[v2-sregTM] Ca2FeWO6 in Fm-3m (remark: doubtful: the run may have ended in a false, metastable or unconverged electronic or spin state): DOS near EF (about ±0.2 eV) = 0.572 states/eV per atom, spin polarization near the Fermi level = -32.09 %, largest local magnetic moment (spin contribution) = 1.905 μB
[r²SCAN-L] hexagonal N4 Ta3 Ti1 in #187: DOS near EF (about ±0.2 eV) = 0.461 states/eV per atom
[DFT-PBEsol] Y2HfN3 in P-3m1: DOS near EF (about ±0.2 eV) = 0.180 states/eV per atom, modulus of rigidity (Hill average) = 150.8 GPa, Young's modulus E in the Hill approximation = 363.8 GPa, elastic stiffness c11 = 399.1 GPa, elastic stiffness c12 = 102.2 GPa, elastic stiffness c13 = 114.8 GPa
[DFT-PBEsol] trigonal C4 Hf2 Nb1 Si1 in #156, with the lattice vectors of NbTi2SiC4: DOS near EF (about ±0.2 eV) = 0.348 states/eV per atom
[WC] cubic Al1 Cu1 Ir1 Pd1 in #216, ε_[110] = +1%, uniaxial: DOS near EF (about ±0.2 eV) = 0.378 states/eV per atom, avg. Fermi velocity vF = 5.375 10⁵ m/s
[HSEsol] trigonal Al1 Au1 Cu1 in #156: DOS near EF (about ±0.2 eV) = 0.188 states/eV per atom, avg. Fermi velocity vF = 12.45 10⁵ m/s
[DFT-r2SCAN] tetragonal Ag1 Al1 Cu2 S4 in #121: DOS near EF (about ±0.2 eV) = 0.759 states/eV per atom
[v2-sregTM] TaCo2Ga in Fm-3m, -3.6% biaxial strain in the (001) plane, other dimensions held: DOS near EF (about ±0.2 eV) = 0.207 states/eV per atom, avg. Fermi velocity vF = 4.467 10⁵ m/s, spin polarization near the Fermi level = 99.68 %, largest local magnetic moment (spin contribution) = 1.030 μB